r²SCAN predicts that Ba$_{12}$Ru$_3$VO$_{28}$ (P1, triclinic) (remark: the magnetic order is undecided) has a largest atomic moment of 0.80 μB, a magnetisation of 0.05 T and a lead of parallel spins over the best other order of 1 meV per magnetic atom.
r²SCAN predicts that Lu$_2$Fe$_2$Ge$_2$C (C2/m, monoclinic) has a largest atomic moment of 2.27 μB, a magnetisation of 0.00 T, a size of the spin polarisation at Fermi level of 0.00 % and a lead of parallel spins over the best other order of -140 meV per magnetic atom.
r2SCANh predicts that La7Cu16ZrO32 (P1) (remark: the magnetic order is undecided) has a largest atomic moment of 0.68 μB, a magnetisation of 0.05 T and a lead of parallel spins over the best other order of -1 meV per magnetic atom.
r²SCAN gives Bi$_8$In$_4$CrNb$_3$O$_{28}$ (P1, triclinic) (remark: the magnetic order is undecided) a largest atomic moment of 0.82 μB, a magnetisation of 0.02 T and a lead of parallel spins over the best other order of 0.0 meV per magnetic atom.